crystal  system  functional  remark  activation barrier (from the adsorbed state) [eV]  transition-state energy (relative to the separated reactants) [eV]  reverse barrier (from the adsorbed products) [eV]
α-cristobalite SiO2(101) with mixed OSiMe3/OH termination (2.4 and 2.4 nm⁻², respectively)  etch step (*O)Si(CH3)3 + H2O(g) → (*O)Si(CH3)2(OH) + CH4(g) (H2O replacing CH3), 1.63 nm² cell  rev-vdW-DF2//r2SCAN+rVV10  r2SCAN+rVV10 missed its lab check on barriers  2.28  1.54  2.99